DFT results

With r²SCAN, we obtain for AuTaO4 (P-1) a magnetic moment of 0.00 μB/atom.

With r²SCAN, we obtain for NbMoO2 (Pm) (remark: the magnetic order is undecided) a magnetic moment of 0.18 μB/atom.

Calculations on CaSc2O4 (Pnma) with r²SCAN+rVV10 yield a magnetic moment of 0.00 μB/atom.

With r²SCAN, we obtain for LaYTiO5 (P21/m) a magnetic moment of 0.00 μB/atom.